Calculated properties

With rev-vdW-DF2, we obtain for SnPb2SeTe2 (P3m1) a formation energy of -0.42 eV atom⁻¹. With DFT-HSE06, we obtain for TiGe (F-43m, #216) a calculated bandgap of 0.57 eV. Calculations on hexagonal TiBaS₃ (P6₃/mmc, #194) (uniaxially strained by -0.5% along [1-100]) with DFT-PBE yield an average Poisson strain of 0.123 %. Calculations on Pb₂LiCsCl₆ (P4/mmm, #123) with HSE06@PBE yield a calculated bandgap of 2.96 eV.